Computed values

Formula, Space group, Case, experiment, Functional, Remark, Result
magnesium monoxide (MgO), #186, "(11-20) face, 8.1 Å film", MgO (Fm-3m): mean surface energy 1 J/m² (298 K), vdW-DF, doubtful: it includes the strain energy of another functional's geometry, surface energy 1.54 J/m2
ZnZr, Pm-3m, "neutral Zr vacancy, 32-atom cell", -, PBEsol, -, density of states within about 0.4 eV of the Fermi level 0.635 states/eV per atom
CrAu8Ag2, P-1, "(001) surface, 7.6 Å film", -, HSE06, not the ground state, net magnetic moment 0.41 μB/atom
CdZn2Te3, Imm2, "(010) surface, 6.6 Å film", -, HSE06, -, calculated band gap 2.33 eV
(010)-oriented MoNb11 surface, #65, 13.8 Å film, -, HSE06, -, work function 4.66 eV
RbLiZnS2, F222, -, -, PBEsol, -, volume 20.9 Å³/atom
RuWHfC, #187, "substitutional Re impurity at the W site (Re_W), 1 in 8", -, PBEsol, -, substitution energy 0.47 eV
CuNiCa2, #160, -, -, HSE06, doubtful, mean Fermi velocity 6.558 10⁵ m/s